Calculated properties

MS-PBEl run on RbKCu2C4 [P-4m2], 1 + 1 superlattice finished: median optical transition energy = 4.553 eV
r²SCAN+D3(BJ) run on tetragonal BaMg₂Sb₂ [#139] finished: median optical transition energy = 3.556 eV
DFT-HSE06 run on triclinic ScGaInAlN₄ [#1], 2 + 2 superlattice finished: median optical transition energy = 7.677 eV